Computed values

monoclinic zirconium oxide in P2_1/c, F–Ti complex (F_O–Ti_Zr), ground-state structure at each charge state q by r²SCAN (remark: the supercell may bias an open shell's anisotropy; not checked against measurements) → lowest principal value of the elastic dipole (positive if it expands the crystal) (charge -1, Fermi level at the valence band top) -3.0 eV, middle principal value of the elastic dipole (positive if it expands the crystal) (charge -1, Fermi level at the valence band top) -2.6 eV, highest principal value of the elastic dipole (positive if it expands the crystal) (charge -1, Fermi level at the valence band top) 3.9 eV
AlN (aluminium nitride), B–Ca complex (B_Al–Ca_Al), ground-state structure at each charge state q by DD-r2SCAN (remark: not checked against measurements) → lowest principal value of the elastic dipole (positive if it expands the crystal) (charge 0) 7.0 eV, middle principal value of the elastic dipole (positive if it expands the crystal) (charge 0) 7.5 eV, highest principal value of the elastic dipole (positive if it expands the crystal) (charge 0) 21.3 eV
wurtzite ZnO in P63mc, Ag on Zn's site next to N on O's site, in its lowest form at each charge by HSE (remark: not checked against measurements) → lowest principal value of the elastic dipole (positive if it expands the crystal) (charge 0) 5.3 eV, middle principal value of the elastic dipole (positive if it expands the crystal) (charge 0) 7.1 eV, highest principal value of the elastic dipole (positive if it expands the crystal) (charge 0) 8.7 eV
4H-SiC in P63mc, interstitial C next to interstitial C, in its lowest form at each charge by r²SCAN (remark: not checked against measurements) → lowest principal value of the elastic dipole (positive if it expands the crystal) (charge +1, Fermi level at the valence band top) 8.5 eV, middle principal value of the elastic dipole (positive if it expands the crystal) (charge +1, Fermi level at the valence band top) 19.0 eV, highest principal value of the elastic dipole (positive if it expands the crystal) (charge +1, Fermi level at the valence band top) 60.4 eV
monoclinic hafnium dioxide in P2_1/c, Nb–Sc complex (Nb_Hf–Sc_Hf), ground-state structure at each charge state q by HSE (remark: the supercell may bias an open shell's anisotropy; not checked against measurements) → lowest principal value of the elastic dipole (positive if it expands the crystal) (charge -1, Fermi level at the valence band top) -4.3 eV, middle principal value of the elastic dipole (positive if it expands the crystal) (charge -1, Fermi level at the valence band top) -2.8 eV, highest principal value of the elastic dipole (positive if it expands the crystal) (charge -1, Fermi level at the valence band top) 1.4 eV
GaN (gallium mononitride), Cd–Zn complex (Cd_Ga–Zn_Ga), ground-state structure at each charge state q by HSE (remark: not checked against measurements) → lowest principal value of the elastic dipole (positive if it expands the crystal) (charge 0) 8.9 eV, middle principal value of the elastic dipole (positive if it expands the crystal) (charge 0) 11.5 eV, highest principal value of the elastic dipole (positive if it expands the crystal) (charge 0) 17.2 eV
cubic Y2O3 in Ia-3, Ge on Y's site next to N on O's site, in its lowest form at each charge by HSE (remark: not checked against measurements) → lowest principal value of the elastic dipole (positive if it expands the crystal) (charge 0) -10.4 eV, middle principal value of the elastic dipole (positive if it expands the crystal) (charge 0) -9.6 eV, highest principal value of the elastic dipole (positive if it expands the crystal) (charge 0) -5.4 eV
rhombohedral lanthanum aluminum oxide, N–vacancy complex (N_O–V_La), ground-state structure at each charge state q by DD-r2SCAN (remark: rough, as the host's stress is far from linear; the supercell may bias an open shell's anisotropy; not checked against measurements) → lowest principal value of the elastic dipole (positive if it expands the crystal) (charge -3, Fermi level at the valence band top) -0.8 eV, middle principal value of the elastic dipole (positive if it expands the crystal) (charge -3, Fermi level at the valence band top) 4.5 eV, highest principal value of the elastic dipole (positive if it expands the crystal) (charge -3, Fermi level at the valence band top) 8.3 eV